Simulation summary

tetragonal SnCa3Se4 in P4/mmm, #123, biaxial ε_∥ = -0.8%, (001) plane by PBEsol → strain energy 1.460 meV atom⁻¹, ⟨σ_∥⟩ (tension positive) -1.162 GPa
cubic Zn3BeTe4 in P-43m, #215, biaxial ε_∥ = +0.75%, (111) plane by PBEsol+D3(BJ) → strain energy 1.082 meV atom⁻¹, ⟨σ_∥⟩ (tension positive) 0.889 GPa
monoclinic BiIn2SbSe4 in P2/m, #10, biaxial ε_∥ = +0.8%, (001) plane by r2SCAN → strain energy 0.727 meV atom⁻¹, ⟨σ_∥⟩ (tension positive) 0.520 GPa
bct Si in I4/mmm, -0.75% uniaxial strain along [001] by SCC-DFTB (tight binding) → strain energy 0.579 meV atom⁻¹, uniaxial stress (+ tensile, − compressive) -1.150 GPa
monoclinic Sn3S2Se4 in Cm, #8, biaxial ε_∥ = +1.5%, (001) plane by rVV10 → strain energy 2.274 meV atom⁻¹, ⟨σ_∥⟩ (tension positive) 0.907 GPa
monoclinic ordered Sc0.5Al0.25Ga0.25N in C2/m, #12, biaxial ε_∥ = -1.2%, (001) plane by r2SCAN → strain energy 3.820 meV atom⁻¹, ⟨σ_∥⟩ (tension positive) -5.209 GPa
YRhTe in F-43m, -0.8% biaxial strain in the (111) plane by r2SCAN → strain energy 1.716 meV atom⁻¹, ⟨σ_∥⟩ (tension positive) -1.429 GPa
SnGe5 in Imm2, +1.5% biaxial strain in the (010) plane by GFN1-xTB (tight binding) → strain energy 4.500 meV atom⁻¹, ⟨σ_∥⟩ (tension positive) 1.822 GPa
orthorhombic ordered Sn0.25Si0.75 in Cmcm, #63, biaxial ε_∥ = -2.25%, (100) plane by PBEsol (remark: doubtful) → strain energy 8.400 meV atom⁻¹
CaO2 in Pna21, -3% biaxial strain in the (001) plane, other dimensions held by vdW-DF-cx → strain energy 17.58 meV atom⁻¹, ⟨σ_∥⟩ (tension positive) -7.590 GPa
Zr2N2O in I4/mmm, +0.8% biaxial strain in the (001) plane by PBEsol → strain energy 1.350 meV atom⁻¹, ⟨σ_∥⟩ (tension positive) 1.589 GPa
MgHgS2 in P3m1, +2.25% uniaxial strain along [1-100] by r2SCAN+D3(BJ) → strain energy 1.796 meV atom⁻¹, uniaxial stress (+ tensile, − compressive) 1.093 GPa